First-principles data

Q: What does r²SCAN give for Sc5Te8 (scandium telluride) in C2/m, No. 12?
A: The incompressibility is 36 GPa.

Q: What does r²SCAN give for Ni2HfSi (nickel hafnium silicide) in Pnma, No. 62?
A: The incompressibility is 196 GPa.

Task: estimate the r²SCAN result for CsNa5Hg3 intermetallic in Cmcm, No. 63.
Answer: incompressibility 11 GPa

Task: estimate the r²SCAN result for Ca4Ni4Ge3 (calcium nickel germanide) in Cmcm, No. 63.
Answer: incompressibility 74 GPa